{"formula": "Co₅Ni₄Rh", "sg": "P3m1, no. 156", "case": "-2.25% biaxial strain in the (0001) plane", "xc": "MACE-MPA-0 (machine-learned potential)", "E(ε) − E(0) [meV/atom]": 17.03, "half-trace of the in-plane stress tensor (compression negative) [GPa]": -11.31}
{"formula": "HgPbSSe", "sg": "R3̄m, no. 166", "xc": "SCAN+rVV10", "N(E) within ~0.2 eV of EF [states/eV per atom]": 0.125}